According to LDA (VWN), a sheet of Sb2SeTe2 (two layers, turned 180°, Te over Se) has a theoretical bandgap energy of 0.3 eV.

According to PBE+D3(BJ), a nanosheet of ordered In0.5Ga0.5S0.5Se0.5 (bilayer, one layer rotated by 180°, S directly above Se) has a theoretical bandgap energy of 1.3 eV.